Al2CGe2La2 (space group C2/m, No. 12) by r²SCAN → number of electrons in occupied 5d states per La atom 1.9, number of electrons in occupied 4f states per La atom 0.2, centre of gravity of the occupied La 4f states with respect to the Fermi energy -1.61 eV, number of electrons in occupied 3p states per Al atom 1.7, number of electrons in occupied 4s states per Ge atom 1.3, centre of gravity of the occupied Ge 4s states with respect to the Fermi energy -8.32 eV
Ca3Mn2O7 (space group Cmcm) by HSE → max abs(m) in Mn atomic spheres 2.54 μ_B